Computed values

| compound | space group | theory | remark | energy of mixing from Al3GaAs4 and Al3BAs4 in the P3m1 structure [meV/atom] |
|---|---|---|---|---|
| GaAl$_6$BAs$_8$ | P3m1 | MS2 | doubtful: it includes the strain energy of another functional's geometry | 10.07 |